Simulation summary

Calculations on H at an interstitial site paired with H at an interstitial site in C-type Y2O3 (charge 0, atom: Y with 6 O at 2.18 to 2.64 Å, 3.6 Å from the defect) with r²SCAN ΔSCF (remark: such values missed their lab check, which had only other elements) yield an Y 3d core-level shift relative to the same site in the perfect crystal of 0.37 eV, an Y 3d core-level shift with respect to the site-averaged pristine bulk value of 0.34 eV, an initial-state contribution to the Y 3d core-level shift relative to the same site in the perfect crystal of 0.37 eV and a final-state relaxation contribution to the Y 3d BE shift from the perfect-lattice value at the same site of 0.00 eV.